{"formula": "Al3Sc6In2GaN12", "sg": "P-1", "xc": "r2SCAN meta-GGA", "theoretical density [g/cm³]": 5.270, "mean nearest-neighbour (NN) spacing [Å]": 2.159, "unit cell dimension a [Å]": 6.199, "unit-cell parameter b [Å]": 6.284, "lattice parameter c [Å]": 6.954, "mean separation ⟨d⟩ between indium and its 6 closest neighbors [Å]": 2.246}
{"formula": "Li2ZnSiSeSTe2", "sg": "P1", "xc": "DFT (PBEsol)", "theoretical density [g/cm³]": 4.123, "mean nearest-neighbour (NN) spacing [Å]": 2.350, "unit cell dimension a [Å]": 5.553, "unit-cell parameter b [Å]": 5.684, "lattice parameter c [Å]": 7.132, "mean separation ⟨d⟩ between selenium and its 4 closest neighbors [Å]": 2.445}
{"formula": "Mg4SeTe3", "sg": "Amm2", "xc": "r2SCAN meta-GGA", "theoretical density [g/cm³]": 3.661, "mean nearest-neighbour (NN) spacing [Å]": 2.690, "unit cell dimension a [Å]": 4.475, "unit-cell parameter b [Å]": 8.959, "lattice parameter c [Å]": 12.65, "mean separation ⟨d⟩ between magnesium and its 4 closest neighbors [Å]": 2.743}
{"formula": "TaNbSnO6", "sg": "C2", "xc": "HSE06 hybrid DFT", "theoretical density [g/cm³]": 6.947, "mean nearest-neighbour (NN) spacing [Å]": 1.916, "unit cell dimension a [Å]": 17.22, "unit-cell parameter b [Å]": 4.868, "lattice parameter c [Å]": 5.575, "β angle of the conventional unit cell [°]": 91.67}
{"formula": "Ca8BiAs3O2", "sg": "Amm2", "xc": "r2SCAN meta-GGA", "theoretical density [g/cm³]": 3.918, "mean nearest-neighbour (NN) spacing [Å]": 2.619, "unit cell dimension a [Å]": 6.491, "unit-cell parameter b [Å]": 6.490, "lattice parameter c [Å]": 15.83, "mean separation ⟨d⟩ between bismuth and its 9 closest neighbors [Å]": 3.262}
{"formula": "Ta2Nb3Mo", "sg": "Amm2", "xc": "r2SCAN meta-GGA", "theoretical density [g/cm³]": 11.60, "mean nearest-neighbour (NN) spacing [Å]": 2.763, "unit cell dimension a [Å]": 4.712, "unit-cell parameter b [Å]": 3.272, "lattice parameter c [Å]": 13.67, "mean separation ⟨d⟩ between niobium and its 8 closest neighbors [Å]": 2.839}
{"formula": "Hf2Nb2TaTi3C8", "sg": "P1", "xc": "r2SCAN meta-GGA", "theoretical density [g/cm³]": 8.990, "mean nearest-neighbour (NN) spacing [Å]": 2.207, "unit cell dimension a [Å]": 5.461, "unit-cell parameter b [Å]": 6.317, "lattice parameter c [Å]": 6.319, "mean separation ⟨d⟩ between titanium and its 6 closest neighbors [Å]": 2.207}
{"formula": "Si4SeS", "sg": "P-1", "xc": "r2SCAN+rVV10", "theoretical density [g/cm³]": 2.804, "mean nearest-neighbour (NN) spacing [Å]": 2.241, "unit cell dimension a [Å]": 5.255, "unit-cell parameter b [Å]": 5.263, "lattice parameter c [Å]": 9.805, "mean separation ⟨d⟩ between selenium and its 2 closest neighbors [Å]": 2.327}
{"formula": "Y8FeSb3Te3Se", "sg": "R-3m", "xc": "r2SCAN meta-GGA", "theoretical density [g/cm³]": 5.785, "mean nearest-neighbour (NN) spacing [Å]": 2.945, "unit cell dimension a [Å]": 8.584, "lattice parameter c [Å]": 21.51, "mean separation ⟨d⟩ between tellurium and its 6 closest neighbors [Å]": 3.104, "mean separation ⟨d⟩ between selenium and its 6 closest neighbors [Å]": 3.340}
{"formula": "Rb2TeSeS4", "sg": "P1", "xc": "DFT (PBEsol)", "theoretical density [g/cm³]": 3.454, "mean nearest-neighbour (NN) spacing [Å]": 2.466, "unit cell dimension a [Å]": 6.037, "unit-cell parameter b [Å]": 6.233, "lattice parameter c [Å]": 7.132, "avg. NN distance (Se) [Å]": 2.283}
{"formula": "Sc4ZrTi3Co8", "sg": "Pm-3m", "xc": "DFT (PBEsol)", "theoretical density [g/cm³]": 6.615, "mean nearest-neighbour (NN) spacing [Å]": 2.597, "unit cell dimension a [Å]": 6.059, "mean separation ⟨d⟩ between titanium and its 8 closest neighbors [Å]": 2.606, "mean separation ⟨d⟩ between zirconium and its 8 closest neighbors [Å]": 2.677}
{"formula": "Pd4Pt4Sn", "sg": "I4/mmm", "xc": "r2SCAN meta-GGA", "theoretical density [g/cm³]": 15.67, "mean nearest-neighbour (NN) spacing [Å]": 2.779, "unit cell dimension a [Å]": 8.364, "lattice parameter c [Å]": 4.014, "mean separation ⟨d⟩ between palladium and its 12 closest neighbors [Å]": 2.802, "mean separation ⟨d⟩ between platinum and its 12 closest neighbors [Å]": 2.805}
{"formula": "Sr2CaAs2O8", "sg": "R-3m", "xc": "r2SCAN meta-GGA", "theoretical density [g/cm³]": 4.616, "mean nearest-neighbour (NN) spacing [Å]": 1.854, "unit cell dimension a [Å]": 5.567, "lattice parameter c [Å]": 19.83, "mean separation ⟨d⟩ between arsenic and its 4 closest neighbors [Å]": 1.696}
{"formula": "TiAl7O12", "sg": "P1", "xc": "r2SCAN meta-GGA", "theoretical density [g/cm³]": 4.160, "mean nearest-neighbour (NN) spacing [Å]": 1.867, "unit cell dimension a [Å]": 4.854, "unit-cell parameter b [Å]": 4.980, "lattice parameter c [Å]": 7.083, "mean separation ⟨d⟩ between aluminum and its 6 closest neighbors [Å]": 1.930}
{"formula": "Hf3ScGe4Sb4", "sg": "I4mm", "xc": "r2SCAN meta-GGA", "theoretical density [g/cm³]": 9.028, "mean nearest-neighbour (NN) spacing [Å]": 2.830, "unit cell dimension a [Å]": 5.374, "lattice parameter c [Å]": 17.30, "mean separation ⟨d⟩ between hafnium and its 9 closest neighbors [Å]": 2.930, "mean separation ⟨d⟩ between scandium and its 9 closest neighbors [Å]": 2.947}
{"formula": "Mg2Hf2SbAs", "sg": "Cmcm", "xc": "r2SCAN meta-GGA", "theoretical density [g/cm³]": 7.733, "mean nearest-neighbour (NN) spacing [Å]": 2.821, "unit cell dimension a [Å]": 5.991, "unit-cell parameter b [Å]": 14.43, "lattice parameter c [Å]": 5.986, "mean separation ⟨d⟩ between antimony and its 9 closest neighbors [Å]": 2.980}